Re diffusion along the Σ9 (114)[1-10] symmetric tilt grain boundary in bcc Mo was studied in PBEsol (remark: the same calculation in r2SCAN missed its lab check), where its activation energy for migration of the Re interstitial or interstitialcy along [1-10] equals 1.06 eV and its activation energy for migration of the Re interstitial or interstitialcy along [22-1] equals 1.18 eV.